Calculated properties

Q: What does r2SCAN give for an O atom (of a hydroxyl; neighbours Zn at 1.97 Å (which has 4 O), In at 2.14 Å (6 O); H at 1.004 Å; 1.0 Å from the defect) at interstitial H (charge -1; as a hydroxyl; nearest metals Zn at 2.3 Å, In at 2.5 Å, Zn at 2.6 Å, In at 2.8 Å and In at 2.8 Å) in a-InGaZnO (In:Ga:Zn = 2:1:3) (remark: not checked against measurements; a learned potential made the glass; it may ionize in a larger cell; metals trap two of the electrons, and in HSE06 such forms are almost never as stable as charge +1; without the cell's charged background, about 0.2 eV higher per unit of positive charge; with the core hole its sign may differ)?
A: The initial-state O 1s core-level binding energy shift relative to the O average in the defect-free film is 0.11 eV and the initial-state O 1s core-level binding energy shift relative to the same atom in the defect-free structure is 0.34 eV.

Task: estimate the r2SCAN result for an O atom (bonded to 4 Zn; 3.14 Å from the defect) at an O vacancy holding two H (charge +2; as one H on metal and a hydroxyl; the missing O was bonded to 1 In and 3 Zn; nearest metals Zn at 1.7 Å, In at 1.9 Å, Zn at 2.2 Å, Zn at 2.7 Å and In at 3.3 Å) in amorphous In-Zn oxide (In:Zn = 1:2) (remark: not checked against measurements; a learned potential made the glass; without the cell's charged background, about 0.2 eV higher per unit of positive charge; with the core hole its sign may differ).
Answer: initial-state O 1s core-level binding energy shift relative to the O average in the defect-free film 0.67 eV and initial-state O 1s core-level binding energy shift relative to the same atom in the defect-free structure 0.19 eV

Q: What does r2SCAN give for an O vacancy holding one H (charge -1; with two electrons trapped on metals) in amorphous Ga-Zn oxide (Ga:Zn = 1:2) (remark: not checked against measurements; a learned potential made the glass; without the cell's charged background, about 0.2 eV higher per unit of positive charge; with the core hole its sign may differ; some sites may ionize in a larger cell; some sites include a lasting rearrangement of the glass; most sites are probably less stable than at charge +1)?
A: The initial-state O 1s binding energy shift (averaged over O atoms within 4 Å of the defect, relative to the same atoms in the defect-free structure, mean of 23 sites) is -0.11 eV, the initial-state O 1s binding energy shift (averaged over O atoms within 4 Å of the defect, relative to the same atoms in the defect-free structure, minimum of 23 sites) is -0.27 eV and the initial-state chemical shift of the O 1s binding energy (average for neighbouring O atoms up to 4 Å from the defect, relative to their own defect-free values, upper end of the range over 23 sites) is 0.12 eV.

Task: estimate the r2SCAN result for an O atom (bonded to 3 In and 1 Zn; 3.41 Å from the defect) at an O vacancy with one H 2.1 Å away (charge -1; as H on metal; the missing O was bonded to 3 In; the metals nearest to the vacant site are In at 1.7 Å, In at 1.8 Å, In at 2.2 Å, In at 3.6 Å and In at 3.9 Å) in amorphous indium-zinc oxide (5:1 In:Zn) (remark: not checked against measurements; a learned potential made the glass; the structure isn't a minimum in HSE06; metals trap two of the electrons, and in HSE06 such forms are almost never as stable as charge +1; without the cell's charged background, about 0.2 eV higher per unit of positive charge; with the core hole its sign may differ).
Answer: initial-state O 1s core-level binding energy shift relative to the O average in the defect-free film -0.26 eV and initial-state O 1s core-level binding energy shift relative to the same atom in the defect-free structure -0.30 eV

Task: estimate the r2SCAN result for an O atom (bonded to 1 In and 2 Zn; 2.74 Å from the defect) at an O vacancy holding one H (charge -1; as H on metal; the missing O was bonded to 4 In; nearest metals In at 1.5 Å, In at 2.1 Å, In at 2.2 Å, In at 2.5 Å and Zn at 3.7 Å) in a-InGaZnO (In:Ga:Zn = 5:1:6) (remark: not checked against measurements; a learned potential made the glass; it may ionize in a larger cell; metals trap two of the electrons, and in HSE06 such forms are almost never as stable as charge +1; without the cell's charged background, about 0.2 eV higher per unit of positive charge; with the core hole its sign may differ).
Answer: initial-state O 1s core-level binding energy shift relative to the O average in the defect-free film -0.35 eV and initial-state O 1s core-level binding energy shift relative to the same atom in the defect-free structure 0.31 eV

Q: What does r2SCAN give for an O atom (bonded to 4 Zn; 2.99 Å from the defect) at an O vacancy with one H 4.2 Å away (charge -1; as H on metal; the missing O was bonded to 4 Zn; the metals nearest to the vacant site are Zn at 1.5 Å, Zn at 1.7 Å, In at 2.1 Å, Zn at 2.7 Å and Zn at 3.3 Å) in a-InGaZnO (In:Ga:Zn = 1:1:4) (remark: not checked against measurements; a learned potential made the glass; it may ionize in a larger cell; metals trap two of the electrons, and in HSE06 such forms are almost never as stable as charge +1; without the cell's charged background, about 0.2 eV higher per unit of positive charge; with the core hole its sign may differ)?
A: The initial-state O 1s core-level binding energy shift relative to the O average in the defect-free film is 0.06 eV and the initial-state O 1s core-level binding energy shift relative to the same atom in the defect-free structure is 0.06 eV.

Q: What does r2SCAN give for an O atom (bonded to 2 In and 1 Zn; 2.85 Å from the defect) at an O vacancy (charge +2; the missing O was bonded to 3 In and 1 Zn; nearest metals Zn at 2.1 Å, In at 2.4 Å, In at 2.5 Å, In at 3.0 Å and Zn at 3.7 Å) in amorphous In-Zn oxide (In:Zn = 2:1) (remark: not checked against measurements; a learned potential made the glass; includes a lasting rearrangement of the glass; without the cell's charged background, about 0.2 eV higher per unit of positive charge; with the core hole its sign may differ)?
A: The initial-state O 1s core-level binding energy shift relative to the O average in the defect-free film is -0.49 eV and the initial-state O 1s core-level binding energy shift relative to the same atom in the defect-free structure is -0.09 eV.

Task: estimate the r2SCAN result for an O atom (bonded to 1 In and 2 Ga; 3.11 Å from the defect) at interstitial H (charge -1; as a hydroxyl; nearest metals Ga at 2.3 Å, Ga at 2.3 Å, Zn at 2.8 Å, Zn at 3.0 Å and In at 3.0 Å) in a-InGaZnO (In:Ga:Zn = 1:2:1) (remark: not checked against measurements; a learned potential made the glass; metals trap two of the electrons, and in HSE06 such forms are almost never as stable as charge +1; includes a lasting rearrangement of the glass; without the cell's charged background, about 0.2 eV higher per unit of positive charge; with the core hole its sign may differ).
Answer: initial-state O 1s core-level binding energy shift relative to the O average in the defect-free film -0.48 eV and initial-state O 1s core-level binding energy shift relative to the same atom in the defect-free structure -0.21 eV

Task: estimate the r2SCAN result for an O atom (bonded to 4 Ga; to 3 Ga without the defect; 3.19 Å from the defect) at an O vacancy (charge 0; the missing O was bonded to 2 Ga; nearest metals Ga at 1.6 Å, Ga at 1.7 Å, Ga at 2.6 Å, In at 3.3 Å and In at 3.5 Å) in amorphous In-Ga oxide (In:Ga = 1:2) (remark: not checked against measurements; a learned potential made the glass; with the core hole its sign may differ).
Answer: initial-state O 1s core-level binding energy shift relative to the O average in the defect-free film 0.20 eV and initial-state O 1s core-level binding energy shift relative to the same atom in the defect-free structure 0.05 eV

Task: estimate the r2SCAN result for an O atom (bonded to 2 Ga and 1 Zn; 1.71 Å from the defect) at interstitial H (charge -1; as a hydroxyl; nearest metals Zn at 2.4 Å, Ga at 2.5 Å, Ga at 2.6 Å, Zn at 2.7 Å and Ga at 3.0 Å) in amorphous gallium-zinc oxide (1:1 Ga:Zn) (remark: not checked against measurements; a learned potential made the glass; metals trap two of the electrons; includes a lasting rearrangement of the glass; without the cell's charged background, about 0.2 eV higher per unit of positive charge; with the core hole its sign may differ).
Answer: initial-state O 1s core-level binding energy shift relative to the O average in the defect-free film -0.30 eV and initial-state O 1s core-level binding energy shift relative to the same atom in the defect-free structure -0.37 eV

Task: estimate the r2SCAN result for an O atom (bonded to 3 Ga; 3.09 Å from the defect) at an O vacancy holding one H (charge -1; as H on metal; the missing O was bonded to 1 Ga and 3 Zn; nearest metals Zn at 1.9 Å, Zn at 2.0 Å, Ga at 2.1 Å, Zn at 2.7 Å and Ga at 2.8 Å) in a-InGaZnO (In:Ga:Zn = 1:3:6) (remark: not checked against measurements; a learned potential made the glass; metals trap two of the electrons, and in HSE06 such forms are almost never as stable as charge +1; without the cell's charged background, about 0.2 eV higher per unit of positive charge; with the core hole its sign may differ).
Answer: initial-state O 1s core-level binding energy shift relative to the O average in the defect-free film 0.30 eV and initial-state O 1s core-level binding energy shift relative to the same atom in the defect-free structure -0.21 eV

Q: What does r2SCAN give for an O atom (bonded to 2 Ga and 1 Zn; 2.76 Å from the defect) at an O vacancy holding one H (charge -1; as H on metal; the missing O was bonded to 2 In, 1 Ga and 1 Zn; nearest metals In at 1.7 Å, Ga at 2.0 Å, In at 2.4 Å, Zn at 2.7 Å and Zn at 3.4 Å) in low-density non-crystalline InGaZnO4 (mass density 4.75 g/cm³) (remark: not checked against measurements; a learned potential made the glass; it may ionize in a larger cell; metals trap two of the electrons, and in HSE06 such forms are almost never as stable as charge +1; without the cell's charged background, about 0.2 eV higher per unit of positive charge; with the core hole its sign may differ)?
A: The initial-state O 1s core-level binding energy shift relative to the O average in the defect-free film is 0.20 eV and the initial-state O 1s core-level binding energy shift relative to the same atom in the defect-free structure is 0.08 eV.

Task: estimate the r2SCAN result for an O atom (bonded to 4 Zn; 2.28 Å from the defect) at an O vacancy (charge 0; the missing O was bonded to 1 Ga and 3 Zn; nearest metals Ga at 1.4 Å, Zn at 1.7 Å, Zn at 2.0 Å, Zn at 2.3 Å and Zn at 3.4 Å) in amorphous Ga-Zn oxide (Ga:Zn = 1:5) (remark: not checked against measurements; a learned potential made the glass; with the core hole its sign may differ).
Answer: initial-state O 1s core-level binding energy shift relative to the O average in the defect-free film 0.21 eV and initial-state O 1s core-level binding energy shift relative to the same atom in the defect-free structure 0.56 eV

Q: What does r2SCAN give for an O atom (bonded to 3 Ga; 2.72 Å from the defect) at an O vacancy holding one H (charge +1; as H on metal; the missing O was bonded to 3 Ga; nearest metals Ga at 1.7 Å, Ga at 2.7 Å, Ga at 2.8 Å, Ga at 3.1 Å and Ga at 3.4 Å) in amorphous gallium-zinc oxide (5:1 Ga:Zn) (remark: not checked against measurements; a learned potential made the glass; without the cell's charged background, about 0.2 eV higher per unit of positive charge; with the core hole its sign may differ)?
A: The initial-state O 1s core-level binding energy shift relative to the O average in the defect-free film is -0.12 eV and the initial-state O 1s core-level binding energy shift relative to the same atom in the defect-free structure is 0.04 eV.

Task: estimate the r2SCAN result for an O atom (bonded to 2 In and 1 Ga; 3.23 Å from the defect) at an O vacancy (charge +2; the missing O was bonded to 2 In and 2 Ga; nearest metals Ga at 2.1 Å, In at 2.3 Å, Ga at 2.4 Å, In at 2.7 Å and Ga at 3.3 Å) in a-InGaZnO (In:Ga:Zn = 2:3:1) (remark: not checked against measurements; a learned potential made the glass; without the cell's charged background, about 0.2 eV higher per unit of positive charge; with the core hole its sign may differ).
Answer: initial-state O 1s core-level binding energy shift relative to the O average in the defect-free film 0.54 eV and initial-state O 1s core-level binding energy shift relative to the same atom in the defect-free structure 0.23 eV

Q: What does r2SCAN give for an O atom (bonded to 3 In and 1 Ga; 3.46 Å from the defect) at an O vacancy holding two H (charge +2; as one H on metal and a hydroxyl; the missing O was bonded to 3 In and 1 Ga; nearest metals Ga at 2.0 Å, In at 2.1 Å, In at 2.2 Å, In at 2.4 Å and In at 3.6 Å) in amorphous indium-gallium oxide (3:1 In:Ga) (remark: not checked against measurements; a learned potential made the glass; without the cell's charged background, about 0.2 eV higher per unit of positive charge; with the core hole its sign may differ)?
A: The initial-state O 1s core-level binding energy shift relative to the O average in the defect-free film is 0.47 eV and the initial-state O 1s core-level binding energy shift relative to the same atom in the defect-free structure is 0.10 eV.